Calculations on Li₃S₃SbTe in R3m with SevenNet-0 (machine-learned potential) yield an atomic volume of 33.0 Å3/atom.